Calculated properties

At the DFT-r2SCAN level, gamma-Au5Zn8 shows a L* value of 88, an a* value of -1, a b* (CIELAB color) of 2 and a C*_ab of 2.
At the DFT-r2SCAN level, Ca2Ir3AgSn4 in P-4m2 shows a L* value of 78, an a* value of 1, a b* (CIELAB color) of 10 and a C*_ab of 10.